## alpha-SnS (Pnma), +2.4% biaxial strain in the (100) plane
DFT-LDA results
remark: without LO-TO splitting
ω_max(Γ): 283 cm^-1

## NiFeLi2O4 (I-4m2), -0.8% biaxial strain in the (110) plane
vdW-DF-cx results
density of electronic states g(E) within roughly 0.2 eV on either side of the Fermi level: 0.621 states/eV per atom
spin polarization near E_F: -50.68 %
maximum local spin moment: 2.705 μB